Simulation summary

compound  system  method  remark  net number of Al atoms deposited per unit area per cycle at 100 °C [atoms/nm²]  net number of Cu atoms deposited per unit area per cycle at 100 °C [atoms/nm²]
thermal ALD of CuAl2 on Al/Cu-terminated θ-CuAl2(101) from Cu(P(CH3)3)Cp, then AlI3, then H2  doses: 10 Pa for 2 s then 100 Pa for 10 s then 100 Pa for 10 s, with 5 s purges  a mean-field microkinetic model on rev-vdW-DF2 (worse than guessing on published processes)  this model missed its lab check; the precursor already loosens a ligand as it lands; the model has no sink for the precursor's carbon, so any that stays limits growth; saturation is unsure, as dense layers rebuild the surface; self-limited growth, off the film's composition, with solid C favoured; the cycles swing, perhaps falsely, and their mean is taken  -0.091  0.31